Calculations on a neutral oxygen interstitial in beta-CoAl (supercell size: 32 atoms) with GGA-PBE yield a largest shift of a host atom of 0.409 Å. Calculations on a nanosheet of InTe with HSE yield an ionization energy of 5.78 eV. With LDA, we obtain for ordered CsMgBr0.5ClI1.5 [No. 6] a theoretical band gap of 3.50 eV. With PBE0@PBE, we obtain for the (110) surface of AgPS3 [C2/m] (22.6 Å film) a theoretical band gap of 3.30 eV. Calculations on the (001) pyrite-type SnO2 surface (film 5.2 angstroms in thickness) with GGA-PBEsol yield a surface energy of 1.47 J/m2. Calculations on a neutral nitrogen interstitial in MnTe [No. 36] (supercell size: 32 atoms) with LDA yield a net spin moment of the cell of 1 μB and a largest spin moment on one atom of 4.524 μB. Calculations on a neutral tellurium vacancy defect (site 4 of 5) in ordered Mg0.2Zn0.8Te [No. 8] (supercell size: 30 atoms, reference: pure elements) with r2SCAN+D3(BJ) (remark: doubtful: it includes the strain energy of another functional's geometry) yield a formation energy of 3.50 eV. With r²SCAN, we obtain for a (010) film of TiGeSi (about 9 Å thick (on the ordered crystal's own axes), with C for the outermost Ge) a theoretical band gap of 0.00 eV.